DFT results

compound & system & functional & remark & theoretical energy band gap (counting any defect levels) [eV] \\
\hline
HfO$_2$:Ce (P21/c monoclinic, Ce on 6.25% of cation sites) with the dopants filling neighbouring cation layers in turn, the layers normal to the b axis of the polar phase & stress-free, Hf30Ce2O64 cell & HSE06 & not checked against measurements & 4.2 \\